Calculated properties

* reaction Ni(EtCp)2* → Ni(cyclo[C(CHCH3)CHCHCHCH])(EtCp)* + H* on Al-terminated Ni2Al3(10-11): rev-vdW-DF2 (remark: this method puts whole depositions too far uphill) Δ$_r$E for separately adsorbed species -2.58 eV
* iodine-assisted abstraction SiH$_4$* + I* → SiH$_3$* + HI* on Mo(321) precovered with 6.3 I per nm², surface cell area 1.11 nm²: r²SCAN+rVV10//rev-vdW-DF2 (remark: not checked against measurements; an adsorbed state may be short-lived; it may split as it lands) Δ$_r$E for separately adsorbed species 0.73 eV
* Ru(10$\bar{1}$0) with a terrace Cl density of 1.1 per nm², etch step *RuO + *Cl → RuOCl(g) (the Ru is an adatom, and takes Cl from the terrace), 0.92 nm² surface cell: rev-vdW-DF2//r²SCAN+rVV10 (remark: not checked against measurements; its electronic state is in doubt; r2SCAN+rVV10's magnetism here may be an artefact; the open-shell product is less sure) E$_{rxn}$ to the isolated products 6.61 eV, E$_{des}$(product) 6.61 eV, desorption energy of the gaseous product from its lowest adsorbed form found 7.01 eV
* reaction Ti(CH3)(NH2)Cp2* → Ti(NH2)Cp2* + CH3* on N/Ti-terminated TiN(100): rev-vdW-DF2 (remark: this method puts whole depositions too far uphill) Δ$_r$E for separately adsorbed species -0.54 eV
* SiI$_2$CH$_3$* → SiICH$_3$* + I* on the Si-terminated Mo$_5$Si$_3$(110) surface: RPBE//rev-vdW-DF2 (remark: not checked against measurements) Δ$_r$E for separately adsorbed species -1.12 eV
* the reaction Al(N(CH3)3)* → Al* + N(CH3)3* on Pt(111): optB88-vdW//rev-vdW-DF2 (remark: this method puts whole depositions too far uphill) Δ$_r$E for separately adsorbed species 0.61 eV
* HCOO(ads) → HCO(ads) + O(ads) on the Rh(100) surface: RPBE//rev-vdW-DF2 (remark: not checked against measurements) Δ$_r$E for separately adsorbed species 0.38 eV
* surface reaction SiCl$_2$CH$_3$* → CH$_3$* + SiCl$_2$* on C54 TiSi$_2$(131) (Si/Ti termination, a < b < c setting): RPBE//rev-vdW-DF2 (remark: not checked against measurements) Δ$_r$E for separately adsorbed species 0.05 eV
* reaction Al(N(CH3)2)* + H* → Al* + HN(CH3)2* on Al/Cu-terminated η2-CuAl(001) (axes b < c < a): RPBE//rev-vdW-DF2 (remark: this method puts whole depositions too far uphill) Δ$_r$E for separately adsorbed species 0.04 eV
* the reaction C2H4* → CH2CH* + H* on Hf/N-terminated HfN(100): RPBE//rev-vdW-DF2 (remark: not checked against measurements) Δ$_r$E for separately adsorbed species 0.34 eV
* reaction Mo((CH3)3CN)(N(CH3)2)2* → Mo(N(CH3)2)2* + (CH3)3CN* on Mo/Si-terminated tetragonal MoSi2(110): r²SCAN+rVV10//rev-vdW-DF2 (remark: this method puts whole depositions too far uphill) Δ$_r$E for separately adsorbed species -0.66 eV
* cleavage of adsorbed cyclo[CH(SiI$_2$)CHCHCHCH] into adsorbed cyclopentadienyl and adsorbed SiI$_2$ on the mixed Si/Ti-terminated Ti$_5$Si$_3$(0001) surface: RPBE//rev-vdW-DF2 (remark: not checked against measurements; the surface itself rearranges; the program warned about an electronic state) Δ$_r$E for separately adsorbed species -1.42 eV
* HfSi(210) surface step from Si$_3$H$_8$* + F* to SiH$_3$SiH$_2$SiH$_2$* + HF* (reaction on the Si-terminated slab, bulk cell b < c < a): optB88-vdW//rev-vdW-DF2 (remark: not checked against measurements; an adsorbate has partly split) Δ$_r$E for separately adsorbed species 1.17 eV
* hfac ligand loss from Ir(hfac)(CO)$_2$* to give Ir(CO)$_2$* and hfac* on Ir(100), hfac: hexafluoroacetylacetonate: optB88-vdW//rev-vdW-DF2 (remark: this method puts whole depositions too far uphill) Δ$_r$E for separately adsorbed species -0.66 eV
* the reaction Si3H8* → SiH3SiH2* + SiH3* on Si-terminated CoSi2(111) precovered with 0.7 iPr-dad per nm², 1.49 nm² cell, iPr-dad: 1,4-diisopropyl-1,4-diazabutadiene: r²SCAN+rVV10//rev-vdW-DF2 (remark: not checked against measurements) Δ$_r$E for separately adsorbed species -1.88 eV
* dissociation of HCl* into Cl* and H* on the Al-terminated ZrAl$_3$(110) surface of the D0₂₃ phase: rev-vdW-DF2 (remark: not checked against measurements) Δ$_r$E for separately adsorbed species -1.85 eV
* otherwise clean Si(001)-2×1, with its top three layers of Ge, reaction Cl* + H* → HCl(g) (recombinative desorption) at the two atoms of one dimer (Ge-Cl and Ge-H), 2.36 nm² surface cell: HSE06-D3(BJ)//r²SCAN+rVV10 (remark: not checked against measurements) energy change of reaction up to the adsorbed products 1.53 eV, energy required to desorb the gaseous product 0.34 eV
* reaction HCl* → Cl* + H* on Ni-terminated δ-Ni2Si(100) (axes b < a < c) precovered with 3.8 SiCl per nm², surface cell area 1.05 nm²: optB88-vdW//rev-vdW-DF2 (remark: not checked against measurements) Δ$_r$E for separately adsorbed species -0.63 eV
* reaction Al(N(CH3)2)2(Me-amd)* → Al(N(CH3)2)2* + Me-amd* on Al/Cu-terminated θ-CuAl2(101), Me-amd: N,N'-dimethylacetamidinate: r²SCAN+rVV10//rev-vdW-DF2 (remark: this method puts whole depositions too far uphill) Δ$_r$E for separately adsorbed species 0.14 eV
* the reaction SiF2I2* → SiF2I* + I* on Si-terminated ZrSi2(021) (axes c < a < b): optB88-vdW//rev-vdW-DF2 (remark: not checked against measurements) Δ$_r$E for separately adsorbed species -1.66 eV
* clean Ge(001)-(2×1) apart from the reaction site, reaction F* + H* → HF(g) (recombinative desorption) at facing atoms of two dimer rows (Ge-F and Ge-H), 2.56 nm² surface cell: RPBE//r²SCAN+rVV10 (remark: not checked against measurements) energy of reaction to the separated products 0.74 eV, energy change of reaction up to the adsorbed products 0.64 eV, energy required to desorb the gaseous product 0.10 eV
* the reaction SiIOC(CH3)(CHC(CH3)(O))* → SiOC(CH3)(CHC(CH3)(O))* + I* on Ni/Si-terminated NiSi(010) (axes b < a < c): optB88-vdW//rev-vdW-DF2 (remark: not checked against measurements) Δ$_r$E for separately adsorbed species 0.02 eV
* (0001) face of beta-Si$_3$N$_4$ carrying 6.0 NH$_2$ and 6.0 NH groups per square nanometer, etch step (*N)2SiF2 + HCl(g) + H2O(g) → (*N)SiClF2 + *NH + H2O(g) (HCl breaking the Si-N back bond, with H2O as the proton's relay; once the site has reacted with 1 HF; the site also has a dative bond to *NH2), 1.50 nm² surface cell: HSE06-D3(BJ)//r²SCAN+rVV10 (remark: not checked against measurements; other bonds change too) reaction energy from separated reactants to separated products at the most favorable site found -0.95 eV
* 2×1-reconstructed 3C-SiC(001) surface, otherwise fully H-terminated, reaction SiHCl(g) → SiHCl* (addition to dangling bonds; the Si atom bridges the two sites) at the two atoms of one dimer (bare Si and bare Si), 1.52 nm² surface cell: r²SCAN+rVV10 (remark: not checked against measurements; other bonds change too; the product isn't quite the equation's) reaction energy ΔE, separated reactants → product -3.60 eV
* elementary step Al(CH$_3$)$_3$* → Al(CH$_3$)$_2$* + CH$_3$* on NiAl(110) (Al/Ni termination) precovered with 3.2 CH$_2$CHCH$_2$ per nm², surface cell area 0.94 nm²: r²SCAN+rVV10//rev-vdW-DF2 (remark: this method puts whole depositions too far uphill) Δ$_r$E for separately adsorbed species -0.28 eV
* the reaction WBr5* + AlH2* → WBr4* + AlH2Br* on W(110): r²SCAN+rVV10//rev-vdW-DF2 (remark: this method puts whole depositions too far uphill) Δ$_r$E for separately adsorbed species -1.05 eV
* Al$_2$O$_3$(1$\bar{1}$02) (α phase, clean surface), etch step *AlF + HF(g) → *AlF-F + H (on 1 O), where F is shared with Al (HF splitting its H-F bond; once the site has reacted with 1 HF), 1.22 nm² surface cell: RPBE//r²SCAN+rVV10 (remark: not checked against measurements) ΔE (separated reactants → product) -1.18 eV
* amorphous Si:H at 10 at.% H concentration (cell composition H$_{12}$Si$_{108}$), reaction Si-H + NH3 → Si-NH2 + H2 of one molecule with one Si-H bond, typical-bond average, N = 3: rev-vdW-DF2 on r²SCAN+rVV10 geometries (remark: the same calculation in r2SCAN+rVV10 missed its lab check on reaction energies; a learned potential made the glass; some cells of the glass have a lower form) overall reaction energy from the separated molecule and glass to the reacted glass and gaseous by-product (negative if exothermic) -0.12 eV